Compound; Space group; Case; Functional; Remark; Result
reaction TiCp2* + H* → Ti(Cp)* + CpH* on Si-terminated TiSi(210) (axes b < c < a); -; -; harmonic transition-state theory on r2SCAN+rVV10//rev-vdW-DF2; "the same calculation in rev-vdW-DF2 missed its lab check on barriers; the surface itself rearranges; the path may rise further; a lower minimum lies just before the saddle; only an estimate, as no saddle converged"; "log10 of the forward reaction rate per site in s⁻¹ at unit coverages and 200 °C -5.6; log10 of the forward reaction rate per site in s⁻¹ at unit coverages and 300 °C -2.4; log10 of the forward reaction rate per site in s⁻¹ at unit coverages and 400 °C -0.1"
amorphous 5:1:3 indium-gallium-zinc oxide; -; "In atom (bonded to 6 O; 3.01 Å from the defect) at an O vacancy with one H 2.5 Å away (charge -1; as H on metal; the missing O was bonded to 3 In and 1 Zn; the metals nearest to the vacant site are In at 1.6 Å, In at 1.8 Å, Zn at 2.7 Å, In at 2.7 Å and In at 3.3 Å)"; HSE06 on r2SCAN geometries; "such values missed their lab check, which had only other elements; a learned potential made the glass; metals trap two of the electrons, and in HSE06 such forms are almost never as stable as charge +1"; QCC C_Q for In-115 -257 MHz
bare Ni(111) substrate; -; ordered monolayer of the phosphonic acid C7H9O3P (R-PO(OH)2 → RPO3H* + ½ H2, R = benzyl), packing density 3.85 molecules/nm², 2 per supercell; rev-vdW-DF2; -; "number of adsorbate–surface bonds averaged over the molecules 3.5 per molecule; mean bond length between adsorbate O and surface Ni 2.10 Å"
hafnon (HfSiO4); -; Ag_{Hf}; r2SCAN with HSE06 band edges; such peaks were too low in GaN; peak emission energy Eem for hole capture at charge -3 (if radiative) 3.15 eV
a Si dangling bond (backed by three C) near the interface of Al2O3 on 4H-SiC(0001); -; 0.8 Å into the 4H-SiC from interface 1, the Si face, (0001), of 4H-SiC against Al2O3, total charge 0, reaction: Si-H → H in one of that atom's back bonds; HSE06 + transition-state theory with a kT/h prefactor; "one path at one site in one model; this method missed its lab check"; "log10(k_forward [s⁻¹]), ZPE included, at 125 °C -29.0; log10(k_forward [s⁻¹]), ZPE included, at 400 °C -11.6"
gas-phase dissociation TeCl(OSiMe3)⁻ → TeCl⁻ + OSiMe3; -; -; ωB97M-V//ωB97X-D3(BJ); not checked against measurements; reaction energy for dissociation at 0 K 2.65 eV
silicon-rich amorphous SiN:H containing 13 at.% hydrogen (modeled as Si52N56H16); -; one He atom, at one cell's bottleneck, in a ring of 9 Si and 5 N atoms, centred 1.33 Å from the nearest atom of the undisturbed glass, closest contact He to H 1.87 Å; r2SCAN+rVV10; the glass is a bond-switching model; "diffusion jump length λ 4.5 Å; largest net host-atom displacement for the hop across the barrier 0.4 Å; activation energy for that single hop out of the shallower well (coarser computational settings) 0.66 eV; Em of that single hop from its lower-energy site (coarser settings) 0.84 eV"
zinc-blende GaAs; F-43m; Si on As's site next to a vacancy of Ga, net spin 0 μB at charge 0 and 1 μB at charge -1; HISS; "it has rearranged away from the named sites; the same atoms are lower as another defect; one charge is never the lowest (negative U); one vibration describes it poorly; such barriers missed their lab check, and real ones can be far lower"; classical barrier for electron capture at charge state 0 (configuration-coordinate diagram) 0.39 eV
(01-12) surface of InF3; -; reaction In* + 3 F* + 2 PEt3(g) → In vacancy + InF3(PEt3)2(g) at a top In atom (originally bonded to 6 F), surface unit cell of 1.17 nm²; rev-vdW-DF2//r2SCAN+rVV10; not checked against measurements; total reaction energy per atom removed 1.51 eV
interstitial Al atom in borosilicate glass with a B:Si ratio of 4:15; -; q = +1, cell-to-cell mean; DFT (r2SCAN); "not checked against measurements; the glass is a bond-switching model"; Em (10 Å, from lowest-energy site) 2.37 eV
Ga1 In1 O4 Zn1; No. 160; (0001) face, cation-ordered R3m structure, 17.2 Å slab, relaxed in the 1×1 cell, cut between atomic planes 1.96 Å apart, with O outermost on one side and Ga and O on the other, on the side cut with Ga and O outermost, for the outermost O atom; DFT (r2SCAN); "a lower structure may be missing; may depend on the slab's thickness"; "outward relaxation relative to the bulk-terminated position 0.39 Å; lateral atomic relaxation from the bulk-truncated position 0.00 Å; q_Bader -1.30 e; closest O-Ga contact 1.953 Å; on-site magnetic moment m 0.01 Bohr magnetons"
rock salt MgO; -; Al_{Mg}-B_{Mg} pair, charge +1, spin 1/2, about Cs symmetry, nucleus: O with 5 Mg at 1.96 to 2.05 Å, 2.76 Å from the atom with the most spin; hybrid DFT (HSE06); -; integrated p spin density inside the atomic PAW sphere 0.020 electrons
(0001)-oriented α-Al2O3 with a hydroxylated surface, 15.3 bridge-bonded OH per nm²; -; reaction O-H* + Sb(NMe2)3 → O-Sb(NMe2)2* + HNMe2 (first ligand exchange), surface cell area 1.37 nm²; RPBE//r2SCAN+rVV10; r2SCAN+rVV10 missed its lab check on barriers; "ΔE‡ (from the adsorbed state) 1.05 eV; TS energy vs. separated reactants 1.56 eV; reverse activation energy from the adsorbed products 0.28 eV"
Mo-decorated Σ3 (112)[1-10] coherent twin boundary of bcc W; -; boundary loaded with 1.36 solute atoms per nm²; DFT-PBEsol; the same calculation in r2SCAN missed its lab check; ΔE_seg of the lowest-energy segregation site vs. the most stable bulk W site (negative = favourable) -0.04 eV
acid-hydrolytic rupture of the Si–N linkage of Si(OH)3-NHSiH3 (a molecular model of silicon nitride) by H3O⁺ in aqueous media; -; no added explicit water, 1 mol L⁻¹ etchant, associative reaction path; PBE0-D3(BJ)/SMD//B3LYP-D4; "this method missed its lab check; the change with temperature is unreliable; with so few waters the barrier may be far off; ωB97M-V's Si-N barriers are far below those from measured etch rates"; "log₁₀(k_TST/s⁻¹) per bond (80 °C, [etchant] = 1 M) 3.9; log₁₀(k_TST/s⁻¹) per bond (160 °C, [etchant] = 1 M) 5.5"
CdSe; P63mc; wurtzite structure, in shear on (0001) along [1-100], other stresses relaxed; DFT (r2SCAN); -; "Cauchy shear stress at 21% shear strain 2.10 GPa; Cauchy shear stress at 24.5% shear strain 2.22 GPa; Cauchy shear stress at 28% shear strain 2.28 GPa; Cauchy shear stress at 31.5% shear strain 2.23 GPa; Cauchy shear stress at 35% shear strain 1.94 GPa"